First-principles data

Si: silicon with 3 As added and 2 Si removed, in charge state +2, structure 1d38f5 by DFT (r2SCAN) => energy from the start -0.62 eV
HfO2: polar orthorhombic HfO2 with 1 O, 1 Zr and 1 H added, and 1 Hf removed, in charge state −2, structure 8f6918 by DFT (r2SCAN) => energy from the start 0.08 eV
WS2: monolayer WS2 with 1 O and 2 H added, and 2 W removed, structure 4e6fdf by PBEsol => energy from the start -1.69 eV
Cu: the Cu(111) surface with 2 C and 2 O added, and 1 Cu removed, structure f4531d by PBEsol => energy from the start -0.31 eV
SiO2: α-quartz with 2 O removed, structure 684dbd by PBEsol => energy from the start -0.02 eV
Ru: the Ru(0001) surface with 1 N, 1 O, 1 Ru and 1 H added, structure 1d8caa by PBEsol => energy from the start -1.42 eV
MoS2: monolayer MoS2 with 3 O and 1 Si added, structure 586f2e by DFT (r2SCAN) => energy from the start -0.89 eV
ZrO2: monoclinic ZrO2 with 1 Cl, 1 Nb and 1 O added, and 1 Zr removed, structure c7163e by PBEsol => energy from the start -0.49 eV
BN: monolayer hexagonal BN with 1 B, 1 F and 1 O added, and 2 N removed, structure 7db469 by DFT (r2SCAN) => energy from the start -0.64 eV
In2O3: In2O3 with 1 F and 2 H added, structure 4fee1d by PBEsol => energy from the start 0.81 eV
GaN: GaN with 1 C, 1 Si and 2 H added, and 1 Ga removed, in charge state +2, structure f59906 by DFT (r2SCAN) => energy from the start -4.56 eV
SiC: 4H-SiC with 1 Al and 2 C added, and 2 Si removed, in charge state −1, structure e191fc by DFT (r2SCAN) => energy from the start -5.26 eV
MgO: MgO with 1 C, 1 O and 3 H added, and 1 Mg removed, in charge state +1, structure 2b8789 by PBEsol => energy from the start -0.14 eV
TiN: the TiN(001) surface with 2 O, 1 W and 3 H added, structure 7d3f46 by PBEsol => energy from the start -0.23 eV
Ge: germanium with 1 B and 1 N added, and 3 Ge removed, in charge state −1, structure f1b60a by PBEsol => energy from the start 0.08 eV
Al2O3: α-Al2O3 with 1 O and 1 H added, in charge state −1, structure 527bf9 by PBEsol => energy from the start -0.23 eV
InAs: InAs with 4 As added, in charge state +1, structure e393ae by PBEsol => energy from the start 1.21 eV
InP: InP with 2 N added, and 2 In and 1 P removed, structure c0bc5c by PBEsol => energy from the start 0.71 eV